Computed values

* CH2OH* on Rh(111) bearing 2.5 pre-adsorbed N,N′-dimethylacetamidinate (Me-amd) ligands per nm², 1.57 nm² cell, Me-amd: N,N'-dimethylacetamidinate: rev-vdW-DF2 shortest C–Rh bond length between adsorbate and surface 2.07 Å, shortest O–Rh bond length between adsorbate and surface 2.25 Å, d_C–H of the adsorbed species 1.10 Å, d_C–O of the adsorbed species 1.45 Å, d_O–H of the adsorbed species 0.99 Å